surface reaction NH₃* + O* ⟶ NH₂* + OH* on the Mo(321) slab by harmonic transition-state theory on r²SCAN+rVV10//rev-vdW-DF2 (remark: the same calculation in rev-vdW-DF2 missed its lab check on barriers; a lower minimum lies just before the saddle) → log10 of the forward reaction rate per site in s⁻¹ at unit coverages and 200 °C 6.8, log10 of the forward reaction rate per site in s⁻¹ at unit coverages and 300 °C 7.7, log10 of the forward reaction rate per site in s⁻¹ at unit coverages and 400 °C 8.4
reaction Ru(chd)(CO)2* → Ru(CO)2* + chd* on Ru(0001), chd: 1,3-cyclohexadiene by harmonic transition-state theory on optB88-vdW//rev-vdW-DF2 (remark: the same calculation in rev-vdW-DF2 missed its lab check on barriers; DFT didn't follow the whole path; the saddle is mainly another motion than the bond's breaking) → log10 k_fwd (s⁻¹) at 200 °C 1.7, log10 k_fwd (s⁻¹) at 300 °C 3.8, log10 k_fwd (s⁻¹) at 400 °C 5.3, common logarithm of the rate constant of the back reaction in s⁻¹ per site, at 300 °C and unit coverages 2.9
H loss from SiH₃F* to give SiH₂F* and H* on the Si-terminated (101̄1) facet of hexagonal-phase MoSi₂ by harmonic transition-state theory on rev-vdW-DF2 (remark: this method missed its lab check on barriers; the saddle is mainly another motion than the bond's breaking) → log10 k_fwd (s⁻¹) at 200 °C 9.4, log10 k_fwd (s⁻¹) at 300 °C 9.8, log10 k_fwd (s⁻¹) at 400 °C 10.1, log10 of the probability of reaction per surface impingement from the gas at 300 °C -2.9
COH(ads) → CO(ads) + H(ads) on the Rh(111) surface by harmonic transition-state theory on rev-vdW-DF2 (remark: this method missed its lab check on barriers) → log10 k_fwd (s⁻¹) at 200 °C 3.8, log10 k_fwd (s⁻¹) at 300 °C 5.3, log10 k_fwd (s⁻¹) at 400 °C 6.4, common logarithm of the rate constant of the back reaction in s⁻¹ per site, at 300 °C and unit coverages -1.7